Simulation summary

## TiNb2Mo5 (Cm), Ta substituting for Mo (next to 8 Mo, 5 Nb and 1 Ti), under -2.4% of biaxial strain in the (001) plane (on the ordered crystal's own axes), 20% Ta
GGA-PBEsol results
mean density of states in a window of roughly ±0.4 eV centred on E<sub>F</sub>: 0.801 states/eV per atom